Simulation summary

Compound; Symmetry; Case; Functional; Remark; Result
Cu2MgS4Sn; No. 111; -; rSCAN; doubtful: it includes the strain energy of another functional's geometry; heat of formation -0.75 eV per atom
As3In5S3; No. 25; biaxially strained by +3.6% in the (010) plane; LAK; -; computed min. direct gap 0.909 eV